We ran HSE06 on Ta6Te (space group C2/c) and found that its volume is 19.5 Å³/atom.

We ran SevenNet-0 (machine-learned potential) on trigonal Au2In2Sb (space group P-3m1) ((0001) plane strained biaxially by +1%) and found that its volume is 24.9 Å³/atom.

We ran vdW-DF2 on cubic TiMoCo6 (space group Fm-3m) and found that its density of states within about 0.2 eV of the Fermi level is 1.073 states/eV per atom, its shear modulus (Hill average) is 115.7 GPa, its Young's modulus (Hill average) is 291.8 GPa, its elastic constant C11 is 314.9 GPa, its elastic constant C12 is 148.2 GPa and its elastic constant C44 is 144.1 GPa.

When tetragonal NiGeSe2 (space group P4/nmm) is calculated with LDA, the formation energy is 0.09 eV/atom.

When tetragonal Hf2MoPt (space group P4/mmm) is calculated with BEEF-vdW, the bulk modulus is 171 GPa.

When orthorhombic VFeCoNi (space group Pmmm) is calculated with r²SCAN (remark: doubtful), the density of states within about 0.2 eV of the Fermi level is 0.441 states/eV per atom, the mean Fermi velocity is 3.472 10⁵ m/s, the spin polarisation near the Fermi level is -87.87 %, the largest spin moment on one atom is 2.535 μB and the orbital moment of the most magnetic element is 0.048 μB.

We ran TM on BeMnO2 (space group I-42d) (remark: not the ground state) and found that its calculated band gap is 0.78 eV.

We ran HSE06 on tetragonal K2NaSbO4 (space group I-4) (remark: doubtful: it relaxed to a cell whose proportions differ from the given one's by over 8%) and found that its calculated band gap is 4.48 eV.